## ZnTiO$_{3}$(10-14) [R-3]/CuGaS$_{2}$(110) [I-42d]
r2SCAN+rVV10 with HSE06 band edges results
VBO (ZnTiO$_{3}$ − CuGaS$_{2}$): -2.77 eV
CBO (ZnTiO$_{3}$ − CuGaS$_{2}$): -0.192 eV

## Cu$_{2}$HgSiTe$_{4}$(001) [I-42m]/InP(110) [F-43m]
r2SCAN+rVV10 with HSE06 band edges results
VBO (Cu$_{2}$HgSiTe$_{4}$ − InP): 0.818 eV
CBO (Cu$_{2}$HgSiTe$_{4}$ − InP): 0.130 eV

## Al(111) [Fm-3m] on top of CaF$_{2}$(111) [Fm-3m]
r2SCAN+rVV10 results
closest atomic contact across the interface: 1.93 angstrom
potential step due to the interface dipole: 1.25 eV

## Ni$_{2}$MnTe$_{3}$ [P6$_{3}$/mmc]
r²SCAN results
shear modulus μ: 29 GPa
Young's modulus (Y): 76 GPa

## rock-salt HfN
r²SCAN results
−ΔE for reaction with Mg(s): 0.00 eV per Mg atom
relative mass increase Δm/m$_{0}$ for the first Mg uptake step: 0.0 %

## CoF$_{2}$(110) [P4$_{2}$/mnm]/Cu$_{2}$HgSiS$_{4}$(110) [Pmn2$_{1}$]
r2SCAN+rVV10 with HSE06 band edges results
VBO (CoF$_{2}$ − Cu$_{2}$HgSiS$_{4}$): -1.78 eV
CBO (CoF$_{2}$ − Cu$_{2}$HgSiS$_{4}$): 1.54 eV

## Ge(111) contacted by PdSi
r²SCAN results
interface energy E$_{int}$: 0.615 J/m2

## Rh$_{2}$S$_{3}$(100) [Pbcn] on top of PrSF(001) [P4/nmm]
r2SCAN+rVV10 results
ideal work of separation: 0.635 J/m2
closest atomic contact across the interface: 2.53 angstrom
potential step due to the interface dipole: 0.299 eV

## MgO(100) [Fm-3m] on top of MgGeAs$_{2}$(001) [I-42d]
r2SCAN+rVV10 results
ideal work of separation: 0.357 J/m2
closest atomic contact across the interface: 2.81 angstrom
potential step due to the interface dipole: -0.256 eV

## IrMo on amorphous Al2O3
r²SCAN results
remark: a learned potential made the glass; this method failed a lab check: effective work function on HfO₂
effective gate work function φ$_{m}$,eff: 4.35 eV

## BaPbO$_{3}$(121) [Imma]/BaF$_{2}$(110) [Fm-3m]
r2SCAN+rVV10 with HSE06 band edges results
VBO (BaPbO$_{3}$ − BaF$_{2}$): 3.07 eV
CBO (BaPbO$_{3}$ − BaF$_{2}$): -5.25 eV

## Pnma NiSi(011) on P21/c Ba3P14(10-1), fit 3
r2SCAN+rVV10 results
remark: this method failed a lab check: work of separation
ideal work of separation: 0.797 J/m2